DFT results

At the optPBE-vdW level, TaWS4 [Pmma] shows an electronic density of states near the Fermi level (within about 0.4 eV) of 0.460 states/eV per atom.